[r2SCAN] beta-Si3N4, Ge replacing N (Ge_N), N site type: 3 × Si at mean 1.74 Å, spin polarization 1 μB at q = 0 and 0 μB at q = -1, metastable minimum used for q = 0 (remark: one charge is never the lowest (negative U); it has rearranged away from the named sites): offset ΔQ of the potential energy curve minima for charge states 0 and -1 = 6.59 amu^½ Å, largest atomic displacement between the 0 and -1 charge states = 0.72 angstrom
[ωB97M-V//r²SCAN+rVV10] amorphous Al2O3 surface bearing 7.2 OH groups per nm², reaction [C2H3O2]* + MoO2Br2 → Br* + [C2H3O2]MoO2Br* at a full inhibitor layer of acetic acid (bound by AcOH + OH* → C2H3O2* + H2O; 5.4 per nm²), simulation cell cross-section 1.11 nm² (remark: not checked against measurements; a chelated product may be lower; includes a rearrangement of the surface; one patch of a glass that a learned potential made; other bonds change too; the reference layer relaxed to a lower form; the slab has a lower form): energy of the adsorbed products relative to the separated reactants = 0.24 eV